First-principles data

Formula; Theory; Remark; Bond dissociation energy at 298 K (as an enthalpy) [kJ/mol]; ΔrS(298 K, 1 bar) [J/(mol K)]
gas-phase reaction W(NtBu)2F2 → W(NtBu)2F + F; PBE0-D3(BJ); -; 558.4; 165
gas-phase reaction ZrEt → Zr + Et; PBE0-D3(BJ); "not checked against measurements; a ground state's spin is unsure; spin-orbit coupling is treated only roughly"; 234.9; 122